harmonic transition-state theory on optB88-vdW//rev-vdW-DF2 run on surface reaction Mo(NH2)Br2(ads) → Mo(NH)Br2(ads) + H(ads) on the Mo/N-terminated (001) plane of β-Mo2N (remark: the same calculation in rev-vdW-DF2 missed its lab check on barriers) finished: log₁₀ of the forward rate constant kf (s⁻¹) at 200 °C = -0.4, log₁₀ of the forward rate constant kf (s⁻¹) at 300 °C = 2.1, log₁₀ of the forward rate constant kf (s⁻¹) at 400 °C = 3.8, log10 of the reverse rate coefficient in s⁻¹ per surface site at 300 °C, for unit coverages of the reacting species = 1.3
r2SCAN run on amorphous oxide with a metal composition of In:Ga:Zn = 2:1:2, O atom (bonded to 1 In, 1 Ga and 1 Zn; 2.74 Å from the defect) at interstitial H (charge +1; as a hydroxyl; nearest metals Ga at 2.3 Å, Zn at 2.4 Å, Ga at 2.5 Å, Ga at 2.9 Å and In at 3.3 Å) (remark: such values missed their lab check; a learned potential made the glass; includes a lasting rearrangement of the glass) finished: C_Q (e²qQ/h) of ¹⁷O = 4.53 MHz, asymmetry parameter of the nuclear quadrupole interaction = 0.53
r2SCAN run on amorphous indium-zinc oxide (5:1 In:Zn), O atom (bonded to 3 In; 2.78 Å from the defect) at an O vacancy holding one H (charge +1; as H on metal; the missing O was bonded to 4 In; nearest metals In at 2.0 Å, In at 2.2 Å, In at 2.8 Å, In at 3.0 Å and In at 3.6 Å) (remark: such values missed their lab check; a learned potential made the glass; the sign means little, as η is near 1) finished: C_Q (e²qQ/h) of ¹⁷O = 4.76 MHz, asymmetry parameter of the nuclear quadrupole interaction = 0.99
ωB97X-D3(BJ) run on gaseous SiMe2(iBu)⁺, singlet, cation of: isobutyldimethylsilicon finished: Hirshfeld charge on Si = 0.62 e, Hirshfeld partial charge on each Me ligand = 0.07 e, Hirshfeld charge on the isobutyl ligand = 0.25 e
optB88-vdW//rev-vdW-DF2 run on TiCl2 adsorbed on Si-terminated TiSi(210) (axes b < c < a) (remark: the same calculation in rev-vdW-DF2 missed its lab check) finished: formation energy referenced to solid Ti and gas-phase HCl and H2 = -4.12 eV
r2SCAN+rVV10 run on a-Ta2O5 slab with 4.7 surface OH per nm², tetrakis(ethylmethylamido)hafnium adsorbed, 1.27 nm² of surface per supercell (remark: not checked against measurements; crowded by its periodic images; one patch of a glass that a learned potential made; the slab has a lower form) finished: ΔE_ads for the molecularly adsorbed state (negative = stable) = -2.12 eV
r2SCAN ΔSCF on r2SCAN+rVV10 geometries run on adsorbate-free W(110), O atom (in CO; bonded to C, and to W of the surface) of reacted tricarbonyl(1,3-cyclohexadiene)ruthenium (split into C8H8O2Ru (on W) and CO (on W)), at a coverage of 0.88/nm² (remark: its lab check passed, but had no case like this; other products may be lower) finished: Fermi-referenced O 1s XPS binding energy calibrated to a single measured peak = 531.01 eV
a mean-field microkinetic model on rev-vdW-DF2 (worse than guessing on published processes) run on thermal ALD of Ir on Ir(111) using Ir(EtCp)(COD) and (CH3)3CNH2, doses: 10 Pa for 2 s then 100 Pa for 10 s, with 5 s purges, cod: 1,5-cyclooctadiene (remark: this model missed its lab check; the model has no sink for the precursor's carbon, so any that stays limits growth; no growth of Ir, with solid C favoured; that may be false, as this functional puts deposition too far uphill) finished: net per-cycle Ir growth at 100 °C = 0.00 atoms/nm², net per-cycle Ir growth at 200 °C = 0.00 atoms/nm², net per-cycle Ir growth at 300 °C = 0.00 atoms/nm², net per-cycle Ir growth at 400 °C = 0.00 atoms/nm²
scalar-relativistic MP2 run on Ge–As pair (neutral atoms, isolated), lowest state found, E(AB) − E(A) − E(B) (remark: not checked against measurements) finished: interaction energy ΔE_int at 0.7 Å = 543.7 eV, interaction energy ΔE_int at 0.8 Å = 304.3 eV, interaction energy ΔE_int at 0.9 Å = 177.6 eV, interaction energy ΔE_int at 1 Å = 107.9 eV, interaction energy ΔE_int at 1.1 Å = 67.32 eV, interaction energy ΔE_int at 1.2 Å = 42.31 eV
LAK on r2SCAN geometries run on amorphous InGaZnO4 quenched at 270 K/ps, In atom (bonded to 6 O; 3.97 Å from the defect) at an O vacancy holding one H (charge -1; as H on metal; the missing O was bonded to 2 In and 2 Ga; nearest metals Ga at 1.8 Å, Ga at 2.3 Å, In at 2.5 Å, Zn at 3.4 Å and In at 3.5 Å) (remark: such values missed their lab check, which had only other elements; a learned potential made the glass; the structure isn't a minimum in HSE06; it may ionize in a larger cell; metals trap two of the electrons, and in HSE06 such forms are almost never as stable as charge +1; includes a lasting rearrangement of the glass) finished: indium-115 quadrupolar coupling C_Q = 235 MHz
r2SCAN-D4/SMD//B3LYP-D4 with 12 explicit outer waters run on the aqueous equilibrium [Ca(H2O)8]²⁺ + NH3 ⇌ [Ca(NH3)(H2O)7]²⁺ + H2O (remark: the same calculation in ωB97M-V/SMD missed its lab check; the method's mean absolute error on like measurements is 1.9 log units) finished: base-10 logarithm of the binding constant K at 25 °C = 1.4
ωB97M-V/C-PCM//B3LYP-D4 run on aqueous cleavage of the Sb-O bond of Sb(OH)2-OSb(OH)2 (a cluster model of the native oxide of a III-V compound of Sb) by F⁻, explicit solvation by 3 further H2O, 1 mol dm⁻³ etchant, by an associative mechanism (remark: this method missed its lab check; the change with temperature is unreliable) finished: log10 of the per-bond transition state theory rate in s⁻¹ at 80 °C in 1 M etchant = 4.6
PBEsol on rescaled r2SCAN geometries run on Pt in Fm-3m, oxygen interstitial defect, most favorable site, O 4-fold coordinated to Pt, μ_O referenced to H2O consumed and H2 formed (remark: the same calculation in r2SCAN missed its lab check on heats of solution; run without spin, though r2SCAN would give the crystal moments) finished: dissolution energy neglecting zero-point vibrations = 4.30 eV, zero-point-corrected dissolution energy (zero-point term from r²SCAN) = 4.09 eV
rev-vdW-DF2 run on Mo(C2H5)I3* fragmentation step giving MoI3* + C2H5* on an Mo(110) slab (remark: this method missed its lab check; the barrier may be too low, as DFT didn't follow the whole path) finished: activation energy from the adsorbed reactant = 0.31 eV
r2SCAN run on monoclinic (P21/c) HfO2 with Fe on 6.25% of the cation sites and compensating vacancies on 1.56% of the O sites, stress-free, one quasi-random Hf30Fe2O63 cell finished: mean static relative permittivity at constant strain = 18.0, smallest principal value of εr^S (static) = 15.4, intermediate principal low-frequency dielectric constant at constant strain, ionic plus electronic = 18.7, ε_max^S (static, largest principal value) = 20.0
r2SCAN+rVV10 run on unsupported 6-cation-layer (010) slab cleaved from ferroelectric o-Hf0.5Zr0.5O2 (Pca21), spontaneous polarization along c, Hf/Zr/Hf/Zr plane sequence, top and bottom surfaces each with 2 H2O added per 27 Å² (remark: this method missed its lab check) finished: surface energy per unit area (mean of both faces, relative to the crystal and free H2O at 0 K) = -0.1 J/m², adsorption energy per H2O relative to the bare film (negative if favorable) = -1.904 eV
PBE0-D3(BJ)/SMD//B3LYP-D4 run on breaking of the Si-O bond in a cluster model of SiO2, Si(OSiH3)2F-OSiH3, on reaction with H2F3⁻ in the aqueous phase, explicit solvation by 3 further H2O, 1 mol dm⁻³ etchant, by an associative mechanism (remark: this method missed its lab check; the change with temperature is unreliable) finished: log10 of the per-bond transition state theory rate in s⁻¹ at 80 °C in 1 M etchant = 3.2
r2SCAN ΔSCF on r2SCAN+rVV10 geometries run on bare Si(100) in the p(2×2) buckled-dimer reconstruction, Cl atom (in Cl2Nb; bonded to Nb; one of 2 alike) of reacted NbCl5 (split into Cl2Nb (on Si) and 3 × Cl (on Si)), at a coverage of 0.85/nm² (remark: not checked against measurements; other products may be lower; less sure, as electrons probably drifted into a level that the hole pulls down) finished: Cl 2p3/2 core-level shift vs. the mean of the non-equivalent Nb-bonded Cl sites in gaseous NbCl5 = -2.03 eV, final-state (screening) part of the Cl 2p3/2 shift (relative to Cl bonded to Nb in gaseous NbCl5, the mean over its unlike such atoms) = -1.91 eV
r2SCAN+rVV10 run on adsorbed XeF2 on a hydroxylated monoclinic HfO2(-111) slab with 2.3 terminal OH, 2.3 bridging OH and 2.3 H2O per square nanometre, undissociated, 0.76 molecules/nm² (remark: at best metastable, as a reacted form is lower in r2SCAN+rVV10) finished: closest-contact distance between adsorbate Xe and surface O atoms not bonded to each other = 3.24 Å, largest-magnitude change in Xe-F bond length on adsorption (signed) = 0.022 Å
HSE06 on r2SCAN+rVV10 geometries run on P21/c monoclinic phase of ZrO2 with Ge dopants occupying 6.25% of cation sites, lattice-matched to the polar phase's (001) plane under +1% biaxial strain, own minimum-energy orientation, cation disorder from a single Zr30Ge2O64 SQS (remark: not checked against measurements) finished: theoretical band-gap energy (counting any defect levels) = 5.2 eV
ωB97M-V//ωB97X-D3(BJ) run on vapor-phase elimination of atomic F from SiF3Cl to give SiF2Cl (remark: not checked against measurements) finished: bond dissociation energy at 0 K = 6.91 eV
HSE06 + transition-state theory with r2SCAN prefactors run on O vacancy in amorphous In–Zn–O with a cation ratio In:Zn of 1:5, number of atoms: 150, sample index: 1 (remark: a learned potential made the glass; not checked against measurements; corrected for the glass's own relaxation) finished: lg(D / cm² s⁻¹) at 100 °C, Fermi level at EC, with trapping at charge 0 = -16.2, lg(D / cm² s⁻¹) at 200 °C, Fermi level at EC, with trapping at charge 0 = -13.0, lg(D / cm² s⁻¹) at 300 °C, Fermi level at EC, with trapping at charge 0 = -10.8, lg(D / cm² s⁻¹) at 400 °C, Fermi level at EC, with trapping at charge 0 = -9.2
PBEsol + Boltzmann transport with a constant mean free path run on La4CoCd in F-43m, r2SCAN structure (remark: not checked against measurements) finished: relative resistivity change in a transverse magnetic field (orbital effect, averaged over three axes, B times mean free path of 100 T nm) = 3.9 %, relative resistivity change in a transverse magnetic field (orbital effect, averaged over three axes, B times mean free path of 1000 T nm) = 92 %, relative resistivity change from orbital motion in a longitudinal magnetic field, averaged over three axes at Bℓ = 100 T nm = 1.4 %, relative resistivity change from orbital motion in a longitudinal magnetic field, averaged over three axes at Bℓ = 1000 T nm = 16 %
r2SCAN-D4//ωB97X-D3(BJ) run on the gas-phase dissociative electron attachment e⁻ + GeHBr → GeH + Br⁻ (remark: not checked against measurements) finished: 0 K thermochemical limit for the reaction = 0.21 eV
DD-r2SCAN run on GaN, rhodium interstitial defect, μ_tot(q = +3) = 0 μB, μ_tot(q = +2) = 1 μB finished: trap level Et − Ev (3+/2+) = 1.10 eV, trap depth Ec − Et (3+/2+) = 2.59 eV
r2SCAN on r2SCAN+rVV10 geometries run on bare Ge(100) in the p(2×2) buckled-dimer reconstruction, intact adsorbed acetic acid, at a coverage of 0.78/nm² finished: change in vacuum level on adsorption (after minus before) = -0.80 eV
PBE0-D3(BJ)/SMD//B3LYP-D4 run on aqueous cleavage of the B-N bond of B(OH)2-NHB(NH2)2 (a cluster model of boron nitride) by HF with H3O⁺, explicit solvation by 3 extra waters, 1 molar etchant in preassociated form, associative channel (remark: this method missed its lab check) finished: ΔG of the reactant complex vs. separated reactants (25 °C) = -21.2 kJ mol⁻¹, G(TS1) − G(separated reactants) for B–F bond formation with H transfer at 25 °C = 23.0 kJ mol⁻¹, ΔG of the first intermediate (adduct) vs. separated reactants at 25 °C = -4.3 kJ mol⁻¹, G_rel of the 2nd TS (H transfer, 25 °C, reference: reactants at infinite separation) = 5.5 kJ mol⁻¹, Gibbs energy ΔG of the 2nd intermediate (addition complex) relative to the infinitely separated reactants at 25 °C = -22.8 kJ mol⁻¹, free energy at 25 °C of the third activated complex (cleavage of the B-N bond) with the separated reactants taken as zero = -18.6 kJ mol⁻¹
LAK on r2SCAN geometries run on amorphous indium-gallium oxide (1:1 In:Ga), O vacancy holding one H (charge 0; as H on metal; the missing O was bonded to 2 In and 1 Ga; nearest metals Ga at 1.8 Å, In at 2.3 Å, In at 2.6 Å, In at 3.7 Å and In at 3.7 Å) (remark: not checked against measurements; a learned potential made the glass; it may ionize in a larger cell; this form is never the stable one in HSE06) finished: standard deviation of the full EPR spectrum due to In, Ga and H hyperfine splittings = 794.4 mT, square root of the second central moment of the full EPR spectrum due to In, Ga and H hyperfine interactions without the nucleus contributing most = 20.3 mT, normalized participation ratio of the spin density (~180-atom cell) = 0.026
r2SCAN-D4//ωB97X-D3(BJ) run on the gas-phase dissociative electron attachment e⁻ + SiCl(OMe)3 → SiCl(OMe)2⁻ + OCH3 (remark: not checked against measurements) finished: 0 K thermochemical limit for the reaction = 3.06 eV
ωB97M-V//ωB97X-D3(BJ) run on gaseous FeOF2, name: difluorooxoiron (remark: spin-contaminated) finished: O 2p component of the MO emptied upon vertical ionization = 86 %, Fe 3d component of the MO emptied upon vertical ionization = 9 %, F 2p component of the MO emptied upon vertical ionization = 4 %, root-mean-square orbital radius r_rms of the electron removed by vertical ionization = 1.0 Å
rev-vdW-DF2 run on the reaction Sc(CH3CH(CH2)CH3)Cp2* → Sc(CH3C(CH2)CH3)Cp2* + H* on Al/Sc-terminated Al3Sc(111) finished: dTS(C-H), breaking bond = 1.70 Å, absolute value of the transition-state imaginary frequency, frozen slab = 558 cm⁻¹, net Bader charge on the adsorbate in the activated complex = -0.41 e, ZPE correction to Ea,fwd = -0.17 eV
ωB97M(2)//PBE0-D3(BJ) run on the gas-phase reaction InH2(NMe2) → InH + HNMe2 (remark: not checked against measurements) finished: single-step enthalpy barrier at 298 K = 203.7 kJ mol⁻¹